Calculated properties

Task: estimate the PBE+D3(BJ) result for Zn-site Al (site 2 of 3) in 6H-ZnS (1 in 18) (remark: doubtful: it includes the strain energy of another functional's geometry).
Answer: substitution energy 1.36 eV

Task: estimate the PBE result for Se substituting for Cl in alpha-CsCl in Pm-3m (1 in 16).
Answer: substitution energy 3.23 eV

Q: What does r²SCAN give for Si-site Sb (10-fold site) in PdCuSi2Ge2 in R3m (1 in 8)?
A: The substitution energy is 0.29 eV.

Q: What does r²SCAN give for Br substituting for Se (site 1 of 3) in Mo2Se3Te in P3m1 (under -3% of biaxial strain in the (0001) plane, 1 in 12) (remark: doubtful: it includes the strain energy of another functional's geometry)?
A: The substitution energy is 1.20 eV.

Q: What does optB86b-vdW give for Se-site Cl in KMo3Se3 in P6_3/m (1 in 12) (remark: doubtful: it includes the strain energy of another functional's geometry)?
A: The substitution energy is 0.51 eV.

Q: What does PBEsol give for Cd-site In in wurtzite CdS in P6_3mc (1 in 18)?
A: The substitution energy is 0.76 eV.

Task: estimate the MACE-MPA-0+D3(BJ) (machine-learned potential) result for S-site As in WMoS2Se2 in P-6m2 (1 in 8).
Answer: substitution energy 1.73 eV

Task: estimate the PBEsol result for Nb substituting for Mo in W2MoSi6 in C222 (1 in 4).
Answer: substitution energy -0.35 eV

Task: estimate the MACE-MPA-0+D3(BJ) (machine-learned potential) result for O-site Cl in tetragonal rutile SnO2 (1 in 32).
Answer: substitution energy 3.03 eV

Task: estimate the r2SCAN+rVV10 result for S-site P in Pt2SSe2Te in P3m1 (1 in 4) (remark: doubtful: it includes the strain energy of another functional's geometry).
Answer: substitution energy 0.16 eV

Task: estimate the PBE+D3 result for Al-site Ga in In2AlAs3 in I-4m2 (1 in 5) (remark: doubtful: it includes the strain energy of another functional's geometry).
Answer: substitution energy 0.29 eV

Task: estimate the PBEsol result for N-site S in w-BN (1 in 18) (remark: doubtful: it includes the strain energy of another functional's geometry).
Answer: substitution energy 8.58 eV

Q: What does LDA give for Ta-site Zr in TaSnSe4 in P-3m1 (1 in 4) (remark: doubtful: it includes the strain energy of another functional's geometry)?
A: The substitution energy is -2.19 eV.

Q: What does PBE give for In-site Eu in ordered In0.25Ga0.75N in P-43m (1 in 4)?
A: The substitution energy is -0.46 eV.

Task: estimate the PET-MAD-S 1.6 (machine-learned potential) result for Ti-site Nb in ZrTi2N3 in I4/mmm (1 in 10).
Answer: substitution energy 1.48 eV

Task: estimate the PBEsol result for Se substituting for As (site 2 of 2) in Ga5As4Bi in Cm (1 in 12) (remark: doubtful).
Answer: substitution energy 0.21 eV

Task: estimate the SevenNet-0 (machine-learned potential) result for S-site P in TiMoS2Te2 in P-6m2 (1 in 8) (remark: doubtful: it includes the strain energy of another functional's geometry).
Answer: substitution energy 0.82 eV

Q: What does PET-OMAD-S (machine-learned potential) give for Sb substituting for Ge (next to 1 Ge and 3 Si) in Ge3Si in R3m (1 in 21)?
A: The substitution energy is 0.72 eV.

Task: estimate the SevenNet-l3i5 (machine-learned potential) result for Li-site Ga in LiH in Fm-3m (1 in 27).
Answer: substitution energy 1.93 eV

Q: What does PBEsol give for Si-site Mn (site 1 of 3) in ordered Ge0.625Si0.375 in R3m (1 in 12) (remark: doubtful)?
A: The substitution energy is 1.88 eV.

Task: estimate the PET-OMat-S (machine-learned potential) result for Co-site Mn in CoNi3Al4 in P4/mmm (1 in 4).
Answer: substitution energy 0.74 eV

Q: What does r2SCAN+D3(BJ) give for Ba-site Ca in KBa2AsBr2 in Amm2 (1 in 8) (remark: doubtful: it includes the strain energy of another functional's geometry)?
A: The substitution energy is 0.40 eV.

Q: What does PET-OMat-S (machine-learned potential) give for Sn substituting for Ga (next to 1 As and 3 P) in Ga3PAsSb in P3m1 (1 in 12)?
A: The substitution energy is 0.84 eV.

Q: What does r²SCAN give for Cl substituting for O (site 1 of 2) in Ti3O in P-31c (1 in 12) (remark: doubtful)?
A: The substitution energy is 5.38 eV.

Q: What does SevenNet-l3i5 (machine-learned potential) give for F-site O in Sc2H3F3 in R32 (1 in 12)?
A: The substitution energy is 1.23 eV.

Q: What does SevenNet-l3i5 (machine-learned potential) give for Ti-site vanadium (site 7 of 7) in ordered Hf0.125Ti0.875Si in Pm (1 in 14)?
A: The substitution energy is 0.72 eV.

Q: What does r²SCAN give for Ge-site As (site 4 of 5) in Ge5Si9 in R3m (1 in 15)?
A: The substitution energy is 0.70 eV.

Task: estimate the PBEsol result for Co-site Ru in CoCuBC in Amm2 (1 in 8).
Answer: substitution energy 0.49 eV

Q: What does revTPSS give for Al-site Si in B2 RuAl (1 in 16) (remark: doubtful: it includes the strain energy of another functional's geometry)?
A: The substitution energy is -0.72 eV.

Task: estimate the PBE+D3 result for N-site Si (next to 1 Ge and 3 Zn) in ZnGeN2 in R3m (under -0.8% of biaxial strain in the (0001) plane (on the ordered crystal's own axes), 1 in 14) (remark: doubtful: it includes the strain energy of another functional's geometry).
Answer: substitution energy 4.67 eV

Q: What does r²SCAN give for Te-site Sb (site 3 of 6) in Hg2ZnTe3 in P1 (1 in 12)?
A: The substitution energy is 1.15 eV.

Task: estimate the LDA result for Sb substituting for Ge in GeSi5 in P-1 (1 in 4) (remark: doubtful: it includes the strain energy of another functional's geometry).
Answer: substitution energy 0.82 eV